Simulation summary

Q: What does rev-vdW-DF2 give for the Ni(CO)4 adsorbate on the NiAl(110) slab with mixed Al–Ni termination and a pre-existing adlayer of 4.3 C2H5 units per nm² (simulation cell of 0.94 nm² in the surface plane)?
A: The Bader charge on the adsorbate (net) is -0.03 e, the ΔΦ_ads is -0.32 eV and the maximum harmonic vibrational wavenumber of the adsorbate is 2098 1/cm.

Q: What does ωB97M-V//r2SCAN+rVV10 give for the reaction Zr* + CH3OH(g) → Zr(OCH3)* + H* (on O) at a top Zr atom (originally bonded to 6 O) on bare monoclinic ZrO2(-111) (1.33 nm² cell) (remark: not checked against measurements)?
A: The reaction energy ΔE for taking up the ligand is -1.84 eV.

Q: What does LAK on r2SCAN geometries give for an O atom (bonded to 1 In and 3 Zn at 1.94 to 2.32 Å) in amorphous In-Zn mixed oxide with a molar In-to-Zn ratio of 1:2 (defect-free, melt-quenched sample 2) (remark: such values missed their lab check; a learned potential made the glass)?
A: The ¹⁷O C_Q is -1.22 MHz.

Q: What does RPBE//r2SCAN+rVV10 give for the reaction Al* + 3 F* + 2 Zn(C2H5)2(g) → Al vacancy + AlF(C2H5)2(g) + 2 ZnF(C2H5)(g) at a top Al atom (originally bonded to 2 O and 2 F) on non-crystalline Al2O3 with 7.2 F atoms per square nanometre (lateral cell area of 1.11 nm²) (remark: r2SCAN+rVV10 missed its lab check on which materials etch; one patch of a glass that a learned potential made; the surface is metastable, as it has a lower form)?
A: The ΔE_rxn per atom removed (overall reaction) is 2.98 eV.

Task: estimate the r²SCAN result for an H atom (of a hydroxyl; nearest O at 0.982 and 1.76 Å; its O has Zn at 1.92 Å (which has 4 O), Zn at 2.05 Å (3 O)) at interstitial H (charge -1; as a hydroxyl; nearest metals Zn at 2.5 Å, Zn at 2.5 Å, Zn at 2.6 Å, Zn at 2.8 Å and Zn at 3.0 Å) in amorphous indium gallium zinc oxide with an atomic ratio of In:Ga:Zn = 1:3:6 (remark: such values missed their lab check, which had only other elements; a learned potential made the glass; it may ionize in a larger cell; metals trap two of the electrons, and in HSE06 such forms are almost never as stable as charge +1).
Answer: ²H C_Q 0.237 MHz and EFG asymmetry parameter η 0.07

Task: estimate the r2SCAN + Boltzmann transport result for fcc Cu(110) with 8.3 × 10¹⁴ F atoms/cm², randomly deposited and annealed (average of 2 samples, 108 Å² surface supercell) (remark: this method missed its lab check).
Answer: surface diffuseness 1 − p (0 = fully specular) 0.365, excess resistivity × film thickness per surface, thick-film limit, mean over current directions 4.80 μΩ cm nm, resistivity increase due to surface scattering times film thickness, per surface, for thick films carrying current along [1-10] 4.96 μΩ cm nm and resistivity increase due to surface scattering times film thickness, per surface, for thick films carrying current along [001] 4.65 μΩ cm nm

Task: estimate the r2SCAN with semicore states result for an O atom (bonded to 2 Ga and 2 Zn at 1.89 to 2.29 Å) in a-InGaZnO4 (defect-free, melt-quenched sample 5) (remark: such values missed their lab check; a learned potential made the glass).
Answer: ¹⁷O C_Q -1.65 MHz

Task: estimate the r²SCAN result for hydrogen in an interstitial position in bixbyite scandium sesquioxide (charge -1, atom: Sc with 6 O at 2.07 to 2.26 Å and 1 H at 2.10 Å, 2.1 Å from the defect).
Answer: ground-state Bader charge of Sc 2.06 e and Sc Bader charge variation ΔQ with respect to the perfect lattice -0.01 e